Calculated properties

formula; space group; case; method; remark; density of states within about 0.4 eV of the Fermi level [states/eV per atom]
Ag8In3Sn; R3m, #160; +3% [0001] uniaxial strain; r2SCAN; doubtful; 0.337